Simulation summary

HSE06 run on TiTaMo3 (Fmm2) finished: density of states N(E) averaged over approximately EF ± 0.4 eV = 0.714 states/eV per atom
r²SCAN run on Ti4MoWAl6 (C2/m) finished: density of states N(E) averaged over approximately EF ± 0.4 eV = 0.584 states/eV per atom, largest normal-mode wavenumber at the simulation cell's Brillouin-zone center = 363.6 1/cm, formation energy referenced to the Cmmm phases of Ti2MoAl3 and Ti2WAl3 = 0.515 meV atom⁻¹